Simulation summary

compound & symmetry & case & method & remark & result \\
\hline
D03 Fe3Ga & Fm-3m, No. 225 & Hg_Ga center, doped with 12.5% mercury & AM05 & doubtful: the average over energy may be far from the value at the Fermi level itself, and can even change the other way & electronic DOS in a window of about ±0.4 eV centered on the Fermi energy 0.985 states/eV per atom; near-E_F spin polarization -32.47 % \\
tetragonal La2Ir4NiGe3 & P-4m2, No. 115 & In_Ir center (site 1 of 3), 1 of 12 replaced & DFT-HSE06 & - & electronic DOS in a window of about ±0.4 eV centered on the Fermi energy 0.466 states/eV per atom \\
orthorhombic Y3ZnN & Cmcm, No. 63 & - & DFT (LDA) & - & electronic DOS in a window of about ±0.4 eV centered on the Fermi energy 0.856 states/eV per atom \\
cubic Mg6Sb2N & Fm-3m, No. 225 & - & DFT-r2SCAN & - & electronic DOS in a window of about ±0.4 eV centered on the Fermi energy 0.420 states/eV per atom \\